DFT results

When AlB2-type UB₂ is calculated with PBE, the computed band gap is 0.00 eV. When UB2 (P6/mmm) is measured, the band gap is 0 eV (a metal, no gap).
We ran VASP (PBEsol with hybrid band edges) on GaAs grown in a hydrogen ambient (10^−1 bar, 1000 °C, anion share 0.75) with Be at a doping level of 10^20.55 cm⁻³ and given a post-growth anneal at 550 °C (remark: in holes, at the solubility limit) and found that its log10 of the doping limit per cm³ is 20.33.
We ran LDA on NaLi4 [I4/mmm] and found that its net magnetic moment is 0.00 μB per atom.
We ran r2SCAN on Cd₂B₃O₆ [I4̄3m] and found that its volume is 10.0 Å³ per atom.
When UPt₃ [I4/mmm] is calculated with r2SCAN, the largest atomic moment is 1.72 μB, the magnetisation is 0.29 T, the size of the spin polarisation at Fermi level is 65 % and the lead of parallel spins over the best other order is 5 meV per magnetic atom. Experimentally, UPt3 (phase not stated) has an ordered moment of 0.02 μB (for U, weak antiferromagnetic order, low temperature).
We ran our DFT code (PBE) on the Pt₃In/Re/Pd(111) slab strained by +2% and held at 50 °C and found that its d-band centre is -2.82 eV, its lowest exchange energy with the second layer is 0.44 eV, its CO adsorption energy is -1.18 eV, its M-CO stretch of atop CO is 443 cm⁻¹ and its C-O stretch of atop CO is 2042 cm⁻¹.
We ran RPBE on a PdAsSe(100) slab [Pca2₁] and found that its adsorption energy of C by RPBE is 4.04 eV.
We ran r2SCAN on NaGa₂F₇ [C2] and found that its computed least direct gap is 5.91 eV.